First-principles data

low-density amorphous structure of InGaZnO4 at 4.75 grams per cubic centimetre, Zn atom (bonded to 4 O at 1.93 to 2.02 Å), quenched sample no. 3, free of defects / HSE06 on r2SCAN geometries (remark: such values missed their lab check; a learned potential made the glass) / quadrupole coupling C_Q of ⁶⁷Zn -16.8 MHz